First-principles data

Compound	Case	Functional	Remark	Hf 4f7/2 binding energy shift relative to the substrate peak [eV]	Hf 4f7/2 initial-state shift vs. the substrate line [eV]	Final-state contribution to the Hf 4f7/2 core-level shift relative to the substrate peak [eV]
OH-terminated amorphous HfO2 (6.7 OH nm⁻²)	surface Hf atom (bonded to 7 O, and to O of the adsorbate; 2.5 Å below the adsorbate-free surface's top heavy atom) beside intact adsorbed Si(OEt)4, areal coverage of 0.84 per square nanometer	r2SCAN ΔSCF on r2SCAN+rVV10 geometries	its lab check passed, but had no case like this; one small patch, and a learned potential made the glass; a bond of the surface opens; less sure for a transition metal in a compound	0.56	0.48	0.08